Within r2SCAN, a Ga atom (bonded to 4 O; 2.84 Å from the defect) at interstitial H (charge -1; as a hydroxyl; nearest metals Ga at 2.4 Å, Ga at 2.5 Å, Ga at 2.6 Å, Ga at 2.8 Å and Zn at 3.0 Å) in amorphous Ga-Zn oxide (Ga:Zn = 2:1) (remark: such values missed their lab check; a learned potential made the glass; metals trap two of the electrons; includes a lasting rearrangement of the glass) is found to have a quadrupole coupling C_Q of ⁷¹Ga of 17.0 MHz and a field-gradient asymmetry η of 0.53.

Within HSE06 on r2SCAN geometries, a Ga atom (bonded to 4 O; 2.50 Å from the defect) at interstitial H (charge -1; as a hydroxyl; nearest metals Ga at 2.4 Å, Ga at 2.4 Å, Ga at 2.5 Å, In at 2.6 Å and Ga at 3.1 Å) in amorphous indium gallium oxide with an atomic In:Ga ratio of 1:2 (remark: such values missed their lab check; a learned potential made the glass; metals trap two of the electrons, and in HSE06 such forms are almost never as stable as charge +1; includes a lasting rearrangement of the glass) is found to have a quadrupole coupling C_Q of ⁷¹Ga of 14.3 MHz.

Within HSE06 on r2SCAN geometries, a Ga atom (bonded to 4 O and 1 H; to 4 O without the defect; 1.76 Å from the defect) at interstitial H (charge -1; as H on metal; nearest metals Ga at 1.7 Å, Ga at 1.8 Å, Ga at 2.7 Å, Ga at 3.2 Å and Ga at 3.2 Å) in amorphous indium gallium oxide with an atomic In:Ga ratio of 1:5 (remark: such values missed their lab check; a learned potential made the glass; usually not the lowest form at this charge) is found to have a quadrupole coupling C_Q of ⁷¹Ga of 19.7 MHz.

A Ga atom (bonded to 5 O at 1.85 to 1.99 Å) (the higher in coupling of 2 such) in amorphous gallium zinc oxide with an atomic Ga:Zn ratio of 5:1 (pristine structure from quench run 6) was studied in r2SCAN (remark: such values missed their lab check; a learned potential made the glass), where its quadrupole coupling C_Q of ⁷¹Ga equals 8.7 MHz and its field-gradient asymmetry η equals 0.62.

Within HSE06 on r2SCAN geometries, a Ga atom (neighbours O at 1.82, 1.84, 1.96, 2.07 and 2.26 Å; nearest metal Zn at 2.97 Å; 2.34 Å from the defect) at interstitial H (charge +1; as a hydroxyl; nearest metals Ga at 2.3 Å, Zn at 2.4 Å, Zn at 2.4 Å, Ga at 2.7 Å and Ga at 3.0 Å) in amorphous In-Ga-Zn-O (In:Ga:Zn = 1:4:1) (remark: such values missed their lab check; a learned potential made the glass) is found to have a quadrupole coupling C_Q of ⁷¹Ga of -39.6 MHz and a field-gradient asymmetry η of 0.09.

A Ga atom (bonded to 5 O; 3.82 Å from the defect) at interstitial H (charge -1; as a hydroxyl; nearest metals Ga at 2.4 Å, Ga at 2.4 Å, Ga at 2.9 Å, Ga at 3.3 Å and Ga at 3.4 Å) in amorphous Ga2O3 was studied in HSE06 on r2SCAN geometries (remark: such values missed their lab check; a learned potential made the glass; metals trap two of the electrons; includes a lasting rearrangement of the glass), where its quadrupole coupling C_Q of ⁷¹Ga equals -25.4 MHz.